First-principles data

cubic Si [Fd-3m], C on Si's site at the perfect 60° dislocation, Burgers vector 1/2⟨110⟩, line along ⟨110⟩, glide plane (111), core structure: glide set, with a 5/7 ring and its core atoms paired along the line, one defect per 15.4 Å of line | HSE06 on r2SCAN geometries (remark: the same calculation in r2SCAN missed its lab check) | binding energy to the dislocation (positive if they attract, charge 0): 1.37 eV
cubic Mo [Im-3m], Sn on Mo's site at the 1/2⟨111⟩ edge dislocation, slip vector 1/2⟨111⟩ on (110), line sense along ⟨112⟩, one defect per 7.7 Å of dislocation length | GGA-PBEsol (remark: the same calculation in r2SCAN missed its lab check in other metals) | binding energy to the dislocation (positive if they attract): 1.10 eV
cubic Cu [Fm-3m], Mg on Cu's site at the 1/2⟨110⟩ edge dislocation, slip vector 1/2⟨110⟩ on (111), line sense along ⟨112⟩, one defect per 8.7 Å of dislocation length | GGA-PBEsol (remark: the same calculation in r2SCAN missed its lab check) | binding energy to the dislocation (positive if they attract): 0.33 eV
cubic GaAs [F-43m], C on As's site at the As core of the perfect 60° dislocation, Burgers vector 1/2⟨110⟩, line along ⟨110⟩, glide plane (111), core structure: glide set, with a 5/7 ring and a single period, one defect per 16.0 Å of line | r²SCAN (remark: this method missed its lab check in Si; includes the potential of a charged line, which depends on the cell) | binding energy to the dislocation (positive if they attract, Fermi level 0.16 eV above the valence band): 1.03 eV | binding energy to the dislocation (positive if they attract, Fermi level 0.72 eV above the valence band): 0.59 eV
Ir [Fm-3m], interstitial Cl at the 1/2⟨110⟩ 60° dislocation, Burgers vector 1/2⟨110⟩, line along ⟨110⟩, glide plane (111), one defect per 8.1 Å of line | RPBE on PBEsol geometries (remark: the same calculation in r2SCAN missed its lab check in other metals) | binding energy to the dislocation (positive if they attract): 5.38 eV
hexagonal GaN [P63mc], Mn on Ga's site at the threading screw (c-type) dislocation, screw dislocation, b = [0001], line parallel to b, lowest-energy core configuration found, 1 defect per 10.4 Å of dislocation length | r²SCAN (remark: this method missed its lab check in Si) | binding energy to the dislocation (positive if they attract, Fermi level 1.02 eV above the valence band): 2.09 eV | binding energy to the dislocation (positive if they attract, Fermi level 2.25 eV above the valence band): 1.09 eV
SiC [P63mc], interstitial Na at the C core of the basal 30° Shockley partial, 4H polytype, Burgers vector 1/3⟨1-100⟩, line along ⟨11-20⟩, glide plane (0001), core structure: glide set, with its core atoms paired along the line, one defect per 12.3 Å of line | r²SCAN (remark: this method missed its lab check in Si) | binding energy to the dislocation (positive if they attract, Fermi level 0.44 eV above the valence band): 3.17 eV | binding energy to the dislocation (positive if they attract, Fermi level 1.85 eV above the valence band): 3.37 eV
InP [F-43m], interstitial H at the P core of the 90° Shockley partial, Burgers vector 1/6⟨112⟩, line along ⟨110⟩, glide plane (111), core structure: glide set, with the double-period reconstruction, one defect per 16.7 Å of line | dielectric-dependent r2SCAN hybrid on r2SCAN geometries (remark: the same calculation in r2SCAN missed its lab check in Si; includes the potential of a charged line, which depends on the cell) | binding energy to the dislocation (positive if they attract, Fermi level at mid-gap, charge -1 at the core and +1 in the bulk): 0.72 eV
hexagonal Ru [P63/mmc], Sb on Ru's site at the prismatic ⟨a⟩ edge dislocation, dislocation with 1/3⟨11-20⟩ Burgers vector on the (1-100) slip plane, line sense along [0001], supercell length 8.5 Å per defect along the line | r2SCAN on PBEsol geometries (remark: this method missed its lab check in other metals) | binding energy to the dislocation (positive if they attract): 1.93 eV
Rh [Fm-3m], interstitial N at the 1/2⟨110⟩ edge dislocation, Burgers vector 1/2⟨110⟩, line along ⟨112⟩, glide plane (111), one defect per 9.3 Å of line | r2SCAN on PBEsol geometries (remark: this method missed its lab check in other metals) | binding energy to the dislocation (positive if they attract): 1.26 eV
cubic CdTe [F-43m], Sb on Te's site at the perfect screw dislocation, Burgers vector 1/2⟨110⟩, line along ⟨110⟩, core structure: shuffle set, in the middle of a six-membered ring, one defect per 18.5 Å of line | HSE06 on r2SCAN geometries (remark: the same calculation in r2SCAN missed its lab check in Si; the core shifts or is rebuilt, so it depends on the defects' spacing) | binding energy to the dislocation (positive if they attract, Fermi level 0.12 eV above the valence band): 1.67 eV | binding energy to the dislocation (positive if they attract, Fermi level 1.41 eV above the valence band): 0.11 eV
cubic W [Im-3m], interstitial H at the 1/2⟨111⟩ edge dislocation, slip vector 1/2⟨111⟩ on (110), line sense along ⟨112⟩, one defect per 7.7 Å of dislocation length | r2SCAN on PBEsol geometries (remark: this method missed its lab check) | binding energy to the dislocation (positive if they attract): 0.88 eV
cubic Ge [Fd-3m], P on Ge's site at the 30° Shockley partial, Burgers vector 1/6⟨112⟩, line along ⟨110⟩, glide plane (111), core structure: glide set, with its core atoms paired along the line, one defect per 16.1 Å of line | r²SCAN (remark: this method missed its lab check in Si) | binding energy to the dislocation (positive if they attract, charge +1): 0.28 eV
Ni [Fm-3m], Os on Ni's site at the 1/2⟨110⟩ edge dislocation, Burgers vector 1/2⟨110⟩, line along ⟨112⟩, glide plane (111), one defect per 8.7 Å of line | r2SCAN on RPBE geometries (remark: this method missed its lab check) | binding energy to the dislocation (positive if they attract): 0.20 eV
hexagonal Co [P63/mmc], W on Co's site at the basal ⟨a⟩ edge dislocation, 1/3⟨11-20⟩(0001) slip system, line direction ξ = ⟨1-100⟩, 1 defect per 8.7 Å of line length | r2SCAN on RPBE geometries (remark: this method missed its lab check in other metals; this method wrongly puts fcc cobalt below hcp) | binding energy to the dislocation (positive if they attract): 0.17 eV